- Zr2Al2O7 (amorphous), reaction Al-O + HCl → Al-Cl + H-O of one molecule with one Al-O bond, at one 1.81 Å bond picked as typical, with the attacked Al bonded to 5 O, and the leaving O to 1 Al and 2 Zr at angles of 101° and 125° to the bond, before the molecule comes: r²SCAN+rVV10 (remark: a learned potential made the glass) net Bader charge of the aluminum atom under attack 2.51 e, Bader charge of the leaving oxygen -1.40 e
- Al3O3N (amorphous), reaction Al-N + HCl → Al-Cl + H-N of one molecule with one Al-N bond, at one 1.89 Å bond picked as typical, with the attacked Al bonded to 2 O and 2 N, and the leaving N to 4 Al at angles of 95°, 105° and 127° to the bond, before the molecule comes: r²SCAN+rVV10 (remark: a learned potential made the glass) net Bader charge of the aluminum atom under attack 2.44 e, Bader charge of the leaving nitrogen -2.39 e